BLYP predicts that Ta2IrNi8 in C2/m (+1.5% biaxial strain in the (001) plane) has a density of states within about 0.4 eV of the Fermi energy of 1.009 states/eV per atom.
SCAN gives MgTlO6Br in P312 a density of states within about 0.4 eV of the Fermi energy of 0.454 states/eV per atom.
rVV10 gives Si$_7$C$_5$Ge$_2$ in R3m (at 4 GPa) a density of states within about 0.4 eV of the Fermi energy of 0.185 states/eV per atom.
DFT-LDA gives GaTi$_3$Zr$_3$Hf in P3m1 a density of states within about 0.4 eV of the Fermi energy of 1.133 states/eV per atom.